DFT results

When tetragonal Cu2Sb2Sr (100) in P4/nmm, tetragonal (9.0 Å film) is calculated with PBEsol, the vacuum work function is 4.06 eV.
We ran rev-vdW-DF2 on a 2D sheet of 3R-NbS2 in R3m, rhombohedral (2 layers) and found that its vacuum work function is 6.34 eV.
When a 2D sheet of hexagonal NbSeTe in P63mc, hexagonal (5 layers) is calculated with PBE+D3(BJ) (remark: doubtful), the vacuum work function is 5.24 eV.
We ran LDA on monoclinic CrMoSi2 (001) in P21, monoclinic (4.7 Å film) and found that its vacuum work function is 4.46 eV.
We ran PBE on fcc Co (001) (3.5 Å film) and found that its vacuum work function is 4.57 eV. Experiment gives Co (fcc, Fm-3m) a work function of 5 eV.
When a 2D sheet of NbSSe is calculated with PBEsol (remark: doubtful), the vacuum work function is 5.67 eV.
We ran PBE on the (010) surface of TaWSi4 in Cmmm (4.0 Å film) and found that its vacuum work function is 4.54 eV.
We ran LDA on a slab model of the (111) surface of Cr (about 11 Å thick, with Co for the outermost Cr) (remark: doubtful) and found that its vacuum work function is 4.20 eV.
When monoclinic CoFe2Mn2 (100) in C2/m, monoclinic (5.7 Å film) is calculated with r2SCAN, the vacuum work function is 4.01 eV.
When the (100) surface of LuNi2B2C in I4/mmm (5.1 Å film) is calculated with PBEsol, the vacuum work function is 4.34 eV.
We ran PBEsol on tetragonal GaNiRuTi (110) in P4mm, tetragonal (4.3 Å film) and found that its vacuum work function is 4.64 eV.
We ran PBEsol on the (010) surface of Zr2NiZnAl2 in C2/m (3.8 Å film) and found that its vacuum work function is 4.13 eV.